Calculated properties

gaseous Ga(NH2)(NHtBu)2, name: amidobis(tert-butylamido)gallium
functional: G0W0@ωB97X-D3(BJ)//ωB97X-D3(BJ)
remark: not checked against measurements
vertical ionization energy from occupied level 26 (counted from the HOMO, degenerate levels as one): 27.2 eV